First-principles data

Formula	Symmetry	System	Method	Remark	Result	observed
CuPt-type GaInP2(11-20) surface	-	d_slab = 8.0 Å	MACE-MPA-0 (machine-learned potential)	-	surface energy 0.6 J/m²	-
hafnium zirconium nitride Hf4ZrN5	C2/m	hydrogen-for-nitrogen substitution (site 3 of 3), 1 out of 15	MACE-MPA-0 (machine-learned potential)	-	substitution energy 3.1 eV	-
manganese(II) telluride	P-3m1	iron-for-manganese substitution, 1-in-18 doping, with -3% equibiaxial strain parallel to (0001)	DFT-PBE	-	substitution energy 0.7 eV	-
WZ aluminium arsenide	-	neutral interstitial hydrogen, in the arsenic-rich limit, using a cell of 36 atoms	DFT-PBEsol	-	formation energy 1.6 eV	-
Pt2Pd3	C2/m	-	MACE-MPA-0 (machine-learned potential)	-	lowest optical phonon at the zone centre (negative if imaginary) 85.19 cm⁻¹	-
Bi2LuO4Cl	P4/mmm	neutral interstitial bismuth, vs. pure elements, 32 atoms/cell	DFT-r2SCAN	doubtful: it includes the strain energy of another functional's geometry	formation energy 4.9 eV	-
zinc-blende gallium(III) antimonide	F-43m	-	DFT-PBEsol	-	formation energy -0.1 eV per atom	formation enthalpy -41.8 kJ/mol, or -0.217 eV/atom (298 K)
NiAs-type molybdenum mononitride(10-10) surface	P63/mmc	d_slab = 10.0 Å	DFT-PBEsol	-	work function 4.3 eV	MoN (phase not stated): work function 5.33 eV (capacitor top electrode material)